Calculated properties

Nb₂Mo₂S₅Se₃, free-standing 2D crystal, +2% biaxial strain in its plane by PBE => D(E) averaged from about 0.2 eV below to about 0.2 eV above E_F 0.523 states/eV per atom, strain-induced change in total energy 9.475 meV/atom, average in-plane stress (tensile positive) 2.500 N/m
Cu-Pt compound Cu₃Pt [Imm2, No. 44], on the lattice of Ru3Pt by PBE => D(E) averaged from about 0.2 eV below to about 0.2 eV above E_F 0.441 states/eV per atom, average Fermi velocity 6.274 10⁵ m/s